{"compound": "Cu8In", "space_group": "I4/mmm", "system": "(110) surface, 11.0 Å film", "method": "r2SCAN+SOC", "density of states within about 0.2 eV of the Fermi level [states/eV per atom]": 0.314}